Computed values

When SnHf2CGe2 (P3m1) is calculated with rev-vdW-DF2, the density is 8.199 g/cm³, the mean distance to the nearest neighbour is 2.425 Å, the lattice constant a is 3.272 Å, the lattice constant c is 13.82 Å and the mean distance from the Hf site to its first shell of neighbours is 2.521 Å. When ordered ReS1.5Se0.5 (#187) is calculated with rev-vdW-DF2, the density is 8.420 g/cm³, the mean distance to the nearest neighbour is 2.427 Å, the lattice constant a is 3.170 Å and the mean distance from the Re site to its 6 nearest neighbours is 2.445 Å. We ran GGA-PBEsol on AlMoW (#107) and found that its density is 11.09 g/cm³, its mean distance to the nearest neighbour is 2.673 Å, its lattice constant a is 3.229 Å, its lattice constant c is 8.814 Å and its mean distance from the Al site to its 14 nearest neighbours is 2.907 Å. When GeO6Zr2 (#139) is calculated with GGA-PBEsol, the density is 6.250 g/cm³, the mean distance to the nearest neighbour is 2.149 Å, the lattice constant a is 3.528 Å, the lattice constant c is 14.99 Å and the mean distance from the Ge site to its 8 nearest neighbours is 2.128 Å. We ran PBE+D3(BJ) on ordered WS0.5Se1.5 (#156) and found that its density is 9.056 g/cm³, its mean distance to the nearest neighbour is 2.493 Å, its lattice constant a is 3.252 Å, its lattice constant c is 12.74 Å and its mean distance from the W site to its 6 nearest neighbours is 2.503 Å. When CaCl6Mg2 (#12) is calculated with PBE+D3(BJ), the density is 2.333 g/cm³, the mean distance to the nearest neighbour is 2.522 Å, the lattice constant a is 19.21 Å, the lattice constant b is 3.757 Å, the lattice constant c is 6.201 Å and the β of the conventional cell is 106.5 °. When ReS2Se2W (#6) is calculated with r²SCAN+D3(BJ), the density is 8.570 g/cm³, the mean distance to the nearest neighbour is 2.424 Å, the lattice constant a is 5.632 Å, the lattice constant b is 3.207 Å, the lattice constant c is 12.71 Å and the β of the conventional cell is 90.13 °. We ran GGA-PBEsol on NaH (Fm-3m) (+2.4% uniaxial strain along [001]) and found that its density is 1.428 g/cm³, its mean distance to the nearest neighbour is 2.385 Å, its shortest distance from Na to its first shell of neighbours is 2.385 Å, its longest distance from Na to its first shell of neighbours is 2.453 Å and its mean transverse strain is -0.469 %. Experiment gives unstrained NaH (rock-salt, Fm-3m) a density of 1.4 g/cm³.